{"formula": "Pd3Ni3Ge2Si2", "sg": "Cm", "xc": "PET-OMat-S (machine-learned potential)", "shear modulus (Hill average) [GPa]": 28.00, "Young's modulus (Hill average) [GPa]": 78.44, "Poisson's ratio (Hill average)": 0.401, "longitudinal speed of sound in a polycrystal [km/s]": 4.590, "transverse speed of sound in a polycrystal [km/s]": 1.869, "elastic Debye temperature [K]": 258.7}
{"formula": "C2I4O2Pt2", "sg": "C2/c", "xc": "rev-vdW-DF2", "remark": "doubtful", "mean electron effective mass [m_e]": 2.36}
{"formula": "Sr2FeWSe6", "sg": "Fm-3m", "xc": "LDA (VWN)", "net magnetic moment [μB/atom]": 0.4}
{"formula": "Sr2PdAuIn4", "sg": "Amm2", "xc": "MACE-MPA-0 (machine-learned potential)", "lowest optical phonon at the zone centre (negative if imaginary) [cm⁻¹]": 51.85}